Computed values

In3PS3 (No. 31) / r2SCAN+rVV10 / effective hole mass parallel to a 0.53 m0 / hole effective mass along the c axis 3.7 m0
CuKRbF6 (No. 149) / r2SCAN shifted to the HSE06 gap / real part of the refractive index at 589 nm with the electric field perpendicular to c 1.75 / refractive index along the c axis at 589 nm 1.94
ZnFr3H5 (No. 140) / r2SCAN+SOC / valence-band spin-splitting energy 0.00 meV / linear-in-k valence-band spin-splitting parameter 0.00 eV Å / conduction-electron spin splitting 0.00 meV / linear spin-splitting coefficient of the conduction band 0.00 eV Å
Cu5Pd5Y2 (No. 47) / r²SCAN / interband imaginary permittivity ε″ at 3 eV 9.8 / interband imaginary permittivity ε″ at 5 eV 5.1
Sn3Ir4Sr2Ge (No. 115) / r²SCAN / CIE L* 78 / redness (a*) 0.00 / CIELAB b* 6 / C* (CIELAB color) 6
Fe2Rb3Se4 (No. 62) / r2SCAN+rVV10 / EFG tensor eigenvalue Vzz for Fe 7.56 ×10²¹ V/m² / EFG asymmetry parameter η at the Fe site 0.52
ZnFeV (No. 107) / r2SCAN+SOC / spin magnetization 0.10 T
Cd2(SO4)(OH)2 (P21/c) / r²SCAN / energy above the convex hull 0.0 meV/atom / cohesive energy of the solid 3.83 eV atom⁻¹ / ρ_calc 4.52 g/cm^3; vs lab value: Cd2(SO4)(OH)2 (β, C2/c): density = 4.56 g/cm³
Al4ZnAg3Ba2 (No. 115) / r²SCAN / g(EF) 0.63 per eV per atom
LuOHSe (No. 11) / HSE / calculated minimum direct band gap 3.77 eV / calculated SOC-corrected band gap 3.11 eV
Ac5W2O12 (P1) / r2SCAN+U / average partial charge on actinium by Bader partitioning 2.28 e / average partial charge on tungsten by Bader partitioning 2.62 e / average partial charge on oxygen by Bader partitioning -1.39 e
C12H19O4P (P21) / r²SCAN / r2SCAN band gap before spin-orbit correction 4.75 eV